Computed values

At the r2SCAN meta-GGA level, La2CoSn4 (Amm2) shows a total magnetic moment per atom of 0.0 Bohr magnetons per atom.
At the r2SCAN meta-GGA level, ScZrTi (P-6m2) shows a total magnetic moment per atom of 0.2 Bohr magnetons per atom.